At the PET-OMAD-S+D3(BJ) (machine-learned potential) level, ordered Mg₀.₄Cd₀.₆Se₀.₂Te₀.₈ (R3m, no. 160) shows a heat of formation of -0.51 eV per atom.